First-principles data

Formula & System & Theory & Remark & Result \\
\hline
AgMo6S8 Chevrel phase & r2SCAN structure & HSE06 + Boltzmann transport with a constant mean free path & not checked against measurements & [ρ(B) − ρ(0)]/ρ(0) (orbital, B ⊥ J, mean of three axes, Bλ = 100 T nm) 1.9 %; [ρ(B) − ρ(0)]/ρ(0) (orbital, B ⊥ J, mean of three axes, Bλ = 1000 T nm) 41 %; longitudinal orbital MR (three-axis average, field × mean free path = 100 T nm) 1.4 %; longitudinal orbital MR (three-axis average, field × mean free path = 1000 T nm) 28 % \\
bare Mo(110) & C atom (bonded to 2 H and 2 C; 3.4 Å above the adsorbate-free surface's top heavy atom; one of 3 alike) of intact adsorbed HexSH, coverage 0.89 per nm² & r2SCAN ΔSCF on r2SCAN+rVV10 geometries & its lab check passed, but had no case like this; at best metastable, as a reacted form is lower & BE(C 1s) relative to the Fermi edge with single-line experimental calibration 284.81 eV \\
gaseous V(vinyl)Cl3 & name: trichloro(vinyl)vanadium & ωB97M-V without VV10//ωB97X-D3(BJ) & - & electric dipole moment 2.25 D \\
H/Si(100)-(2×1) (1 H per dimer atom) + HCl (2.5 nm⁻²) & recoil ejection of Cl from the surface, kick along the outward normal to the Cl atom, which has 1 Cl-Si bond to the surface and is outermost, 1.18 nm² cell at 0 K, one trajectory after a recoil of 4.792 eV & r2SCAN molecular dynamics & - & normal kinetic energy of the Cl atom at 10.2 fs 4.23 eV; normal kinetic energy of the Cl atom at 22.09 fs 3.03 eV; normal kinetic energy of the Cl atom at 35.26 fs 1.82 eV; normal kinetic energy of the Cl atom at 57.26 fs 0.46 eV; normal kinetic energy of the Cl atom at 118.86 fs 0.17 eV; normal kinetic energy of the Cl atom at 190.52 fs 0.40 eV \\
hydroxylated alpha-phase Al2O3 (0001) with 15.3 × 10¹⁴ bridging OH groups per cm² & O atom (in C2H6AlO; bonded to H and Al; accepting an H bond from O) of the adsorbed product of the step O-AlEt2* + H2O → O-AlEt(OH)* + C2H6 (earlier: AlEt3 monomer binds at O-H and loses Et as C2H6), coverage 0.73 per nm² & HSE06 ΔSCF on r2SCAN+rVV10 geometries & not checked against measurements; the product may have lower forms & O 1s binding energy shift relative to O bonded to 2 H in gas-phase H2O -4.09 eV \\
gas-phase reaction GaHI2 → GaHI + I & - & ωB97M-V//PBE0-D3(BJ) & not checked against measurements & bond dissociation enthalpy, ΔH_298 280.4 kJ mol⁻¹; Gibbs free energy of reaction at 298 K and 1 bar 240 kJ mol⁻¹; Gibbs free energy of reaction at 500 K and 1 bar 212 kJ mol⁻¹; Gibbs free energy of reaction at 700 K and 1 bar 184 kJ mol⁻¹ \\
Ru(0001) (clean surface) & reaction RuCpEt(CO)2 → Ru(C5H5)Et(CO)* + CO* (RuCpEt(CO)2 = dicarbonyl(cyclopentadienyl)(ethyl)ruthenium) at a full inhibitor layer of acetylacetone (enol) (bound by Hacac → C5H7O2* + ½ H2; 2.5 per nm²), less one molecule per cell,, 1.57 nm² cell, gas at 10 Pa & transition-state theory on optB88-vdW//r2SCAN+rVV10 & not checked against measurements; from a constrained structure, not a true saddle; the product can fall back, so it assumes a further step that takes 1 s; the top may be a constrained point on the way into the layer; with estimated vibrations & log₁₀ of the net reaction rate per surface site (s⁻¹) at 150 °C, side reactions ignored -1.5; log₁₀ of the net reaction rate per surface site (s⁻¹) at 250 °C, side reactions ignored -4.1; log₁₀ of the net reaction rate per surface site (s⁻¹) at 350 °C, side reactions ignored -5.8 \\
TS2 of the aqueous Ge(OH)3-SiH3 + H2O reaction (Ge–Si cleavage, cluster model of SiGe) & 3 further explicit waters, in pure water, associative path; at this point: Ge-Si breaks & ωB97M-V/SMD//B3LYP-D4 & - & Wiberg bond index (WBI) for the Ge-Si bond to the departing group 0.08; partial charge on the central Ge from IAO population analysis 1.76 e; leaving Si atom charge (IAO) -0.29 e \\
the gas-phase reaction B(NH2)2(NMe2) → B(NH2)(NMe2) + NH2 & - & r2SCAN-D4//PBE0-D3(BJ) & not checked against measurements & bond dissociation enthalpy, ΔH_298 481.8 kJ mol⁻¹ \\
additional Sb atom in F-doped silica glass (SiOF) with 7% F & charge +3, Fermi level at mid-gap, mean over cells' lowest sites & HSE06 on r2SCAN geometries & not checked against measurements; the glass is a bond-switching model & formation energy with μ_Sb set to the energy of an isolated Sb atom 4.77 eV \\
N_O defect in a-In-Zn-O (In/Zn = 5/1) & at an O site originally bonded to In at 2.09 Å, In at 2.10 Å, In at 2.16 Å & DD-PBE0 & a learned potential made the glass; not checked against measurements, and a related check on crystals missed; a single hole may be bound too weakly; one site in one model; may include the glass's own relaxation & (+1/0) donor level below the conduction band -0.07 eV; (0/-1) acceptor level below the conduction band 0.97 eV; (+1/0) donor level above the valence band 2.61 eV; (0/-1) acceptor level above the valence band 1.57 eV \\
a-InGaZnO (In:Ga:Zn = 5:1:6) & In atom (bonded to 5 O; 3.60 Å from the defect) at an O vacancy (charge +2; the missing O was bonded to 2 In and 1 Zn; nearest metals Zn at 2.1 Å, In at 2.4 Å, In at 2.4 Å, Zn at 3.0 Å and In at 3.3 Å) & r²SCAN & such values missed their lab check, which had only other elements; a learned potential made the glass; includes a lasting rearrangement of the glass & ¹¹⁵In quadrupolar coupling constant C_Q 169 MHz; EFG asymmetry parameter η 0.65 \\
gas-phase reaction Ti(NEt2)4 + HF → TiF(NEt2)3 + HNEt2 & - & transition-state theory on ωB97M(2)//PBE0-D3(BJ) & not checked against measurements; the reactants first form a complex; the barrier from the reactants' complex may be much higher & log10(k′/s⁻¹), with k′ the pseudo-first-order rate constant at 100 Pa co-reactant and 200 °C 6.0; log10(k′/s⁻¹), with k′ the pseudo-first-order rate constant at 100 Pa co-reactant and 300 °C 5.2; log10(k′/s⁻¹), with k′ the pseudo-first-order rate constant at 100 Pa co-reactant and 400 °C 4.7 \\
diffusion of the Si self-interstitial along the coincidence interface of Si-terminated CoSi2(111) with N-terminated wurtzite AlN(000-1) & matched at 9:13 surface cells, rotated by 13.9°, AlN strained by 0.7% and 0.7% & r²SCAN & this method missed its lab check; an idealized interface; the defect's lowest form includes an antisite, and might come apart & defect segregation energy with respect to bulk CoSi2 (negative = bound) -1.83 eV \\
Cu(111) (clean surface) & reaction Mo(CO)6 → Mo(CO)5* + CO*, 0.88 nm² cell, gas at 10 Pa & transition-state theory on optB88-vdW//r2SCAN+rVV10 & r2SCAN+rVV10 missed its lab check on sticking probabilities; no saddle was found; the product can fall back, so it assumes a further step that takes 1 s & log₁₀ of the net reaction rate per surface site (s⁻¹) at 150 °C, side reactions ignored 0.2; log₁₀ of the net reaction rate per surface site (s⁻¹) at 250 °C, side reactions ignored -2.4; log₁₀ of the net reaction rate per surface site (s⁻¹) at 350 °C, side reactions ignored -4.1; log₁₀ of the net reaction rate per surface site (s⁻¹) at 450 °C, side reactions ignored -5.3 \\
NH* on Al/Ir-terminated IrAl(110) & - & rev-vdW-DF2 & - & d_min(N–Al), adsorbate N to surface Al 1.91 Å; d_min(N–Ir), adsorbate N to surface Ir 2.21 Å; intra-adsorbate N–H bond length 1.02 Å \\
gaseous NbOCl3 & name: trichlorooxoniobium & ωB97M-V//ωB97X-D3(BJ) & not checked against measurements & ionisation energy (vertical) 12.13 eV; adiabatic ionization energy 11.64 eV; EA_v 1.73 eV; adiabatic electron affinity Eea 2.33 eV; vertical photodetachment energy of the anion 2.80 eV \\
a-InGaZnO4 obtained at a quenching rate of 3 K ps⁻¹ & Zn atom (neighbours O at 1.87, 1.96 and 1.98 Å; nearest metal Ga at 2.78 Å; 1.92 Å from the defect) at an O vacancy (charge +1; the missing O was bonded to 2 In and 1 Zn; nearest metals Zn at 1.9 Å, In at 2.0 Å, In at 2.0 Å, Ga at 3.3 Å and Zn at 3.6 Å) & r²SCAN & a learned potential made the glass; this form is never the stable one in HSE06 & l = 0 component of the spin population in the atom's PAW augmentation sphere 0.016 electrons; p contribution to the atom's net spin in its projector augmented-wave (PAW) sphere 0.021 electrons; d contribution to the atomic spin moment inside the PAW sphere 0.012 electrons \\
phosphosilicate glass with one P to eight Si (modelled as Si32P4O74) & reaction Si-O + HCl → Si-Cl + H-O of one molecule with one Si-O bond, at one 1.61 Å bond picked as typical, with the attacked Si bonded to 4 O, and the leaving O to 2 Si at an angle of 158° to the bond & r2SCAN+rVV10 & this method missed its lab check on reaction energies; the glass is a bond-switching model & G(products) − G(reactants) at 25 °C with each gas at 1 bar 1.04 eV; G(products) − G(reactants) at 400 °C with each gas at 1 bar 1.59 eV; G(products) − G(reactants) at 900 °C with each gas at 1 bar 2.30 eV \\
a-InGaZnO (In:Ga:Zn = 1:2:1) & Ga atom (bonded to 4 O; 3.53 Å from the defect) at an O vacancy (charge +2; the missing O was bonded to 2 Ga and 1 Zn; nearest metals Zn at 2.2 Å, Ga at 2.3 Å, Ga at 2.6 Å, Zn at 3.3 Å and Zn at 3.5 Å) & HSE06 on r2SCAN geometries & such values missed their lab check; a learned potential made the glass & gallium-71 quadrupolar coupling C_Q -20.2 MHz \\
a-InGaZnO (In:Ga:Zn = 1:1:4) & O vacancy (charge +1; the missing O was bonded to 4 Zn; nearest metals Zn at 2.0 Å, Zn at 2.1 Å, Zn at 2.2 Å, Zn at 3.2 Å and Zn at 3.3 Å) & r²SCAN & not checked against measurements; a learned potential made the glass; this form is never the stable one in HSE06 & rms width of the whole ESR spectrum from In, Ga and H hyperfine coupling 13.2 mT; RMS field spread σB of the whole In, Ga and H EPR hyperfine pattern about its center of gravity (largest single-nucleus contribution excluded) 9.8 mT; effective fraction of the ~160-atom cell over which the spin is delocalised (participation ratio) 0.075 \\
cleavage of the WOI–O bond in gas-phase WO2I & - & B2GP-PLYP-D3(BJ)//ωB97X-D3(BJ) & not checked against measurements & 0 K bond dissociation energy 7.33 eV \\
perovskite CaHfO3 & (001) film at +3% biaxial strain, space group P21/m & HSE06 on r2SCAN+rVV10 geometries & not checked against measurements & computed electronic band gap 6.00 eV \\
a-InGaZnO (In:Ga:Zn = 1:1:2) & In atom (bonded to 6 O; 3.24 Å from the defect) at an O vacancy holding one H (charge -1; as H on metal; the missing O was bonded to 1 Ga and 2 Zn; nearest metals Zn at 1.6 Å, Zn at 1.9 Å, Ga at 2.0 Å, Zn at 2.9 Å and Ga at 3.3 Å) & LAK on r2SCAN geometries & such values missed their lab check, which had only other elements; a learned potential made the glass; it may ionize in a larger cell; metals trap two of the electrons, and in HSE06 such forms are almost never as stable as charge +1 & ¹¹⁵In quadrupolar coupling constant C_Q 191 MHz \\
W(110) (clean surface) & Mo(CO)6 adsorbed on a full inhibitor layer of aniline (bound by aniline → C6H6N* + ½ H2; 2.0 per nm²), 1.48 nm² cell, gas at 10 Pa & transition-state theory on r2SCAN+rVV10 & not checked against measurements; with estimated vibrations & log10(θ) at adsorption-desorption equilibrium for the intact molecule, 250 °C, reactions ignored -9.2 \\
gas-phase dissociative electron attachment e⁻ + FeCp(SiH3)(CO) → FeCp(SiH3)⁻ + CO & - & r2SCAN-D4//ωB97X-D3(BJ) & not checked against measurements & minimum energy thermochemically required for the reaction at 0 K 0.45 eV \\
an isolated pair of neutral Sc and Cs atoms & lowest electronic state found, spin-unrestricted & scalar-relativistic CCSD(T) & unlike r2SCAN's & number of spin-up minus spin-down electrons with the atoms 1 Å apart 2; number of spin-up minus spin-down electrons with the atoms 1.4 Å apart 2 \\
[Ti(NH3)(OH)4]⁰(aq) & trigonal bipyramidal, singlet & B3LYP-D4/C-PCM with no outer waters & - & Ti–NH3 bond length 2.284 Å; shortest bond distance r(Ti–OH) 1.842 Å; greatest titanium–oxygen distance to coordinated OH⁻ 1.869 Å \\
Ni at the Rh/α-Al2O3 coincidence phase boundary, (111) plane of Rh against the Al-terminated (0001) plane of α-Al2O3 & substituting on the most open Rh site, one solute atom per 0.75 nm², matched at 3:1 surface cells, rotated by 30°, Al2O3 strained by -2.2% and -2.2% & r²SCAN & not checked against measurements; an idealized interface, with no sites tried inside the Al2O3; the cell's two interfaces act on each other across the thin layer; the host has moments that may be an artifact & segregation energy from substitutional solution in bulk rhodium (negative when the solute is bound) -0.07 eV \\
gas-phase reaction [Sn(OEt)2]2 → 2 Sn(OEt)2 & - & a collision-limit estimate on ωB97M-V//PBE0-D3(BJ) & not checked against measurements & log₁₀ of the upper-bound high-pressure-limit rate coefficient in s⁻¹ at 200 °C 0.5; log₁₀ of the upper-bound high-pressure-limit rate coefficient in s⁻¹ at 300 °C 3.8; log₁₀ of the upper-bound high-pressure-limit rate coefficient in s⁻¹ at 400 °C 6.2 \\
gaseous CF3CO & name: trifluoroacetyl radical & ωB97M-V without VV10//ωB97X-D3(BJ) & not checked against measurements & mean electronic polarisability at zero frequency 4.64 Å³ \\
adlayer of RhCp on Rh(211) & 1.78 nm² cell & optB88-vdW//rev-vdW-DF2 & not checked against measurements; a forced packing, past saturation & E_f per adsorbate at 5.1 nm⁻² (average, referenced to Rh(s), CH4(g) and H2(g)) 5.33 eV \\